First-principles data

Formula	Symmetry	System	Theory	Result
ZnSc2O4	Pnma	partner: Ag(111), face: (0 1 0)	DFT (r2SCAN)	work of adhesion to Ag(111) by r2SCAN 0.50 J/m²; wetting ratio with Ag(111) by r2SCAN 0.28; energy of the interface with Ag(111) by r2SCAN 1.67 J/m²
wurtzite-derived Zn2PN3	-	-	DFT (r2SCAN)	work of adhesion to Ag(111) by r2SCAN 0.78 J/m²
SrMgO2	P3_121	-	DFT (r2SCAN)	work of adhesion to Ag(111) by r2SCAN 0.53 J/m²; energy of the interface with Ag(111) by r2SCAN 1.76 J/m²; wetting ratio with Ag(111) by r2SCAN 0.29
Ba3MgTaNbO9	P3m1	partner: Ag(111), face: (0 1 1)	DFT (r2SCAN)	work of adhesion to Ag(111) by r2SCAN 0.43 J/m²; wetting ratio with Ag(111) by r2SCAN 0.24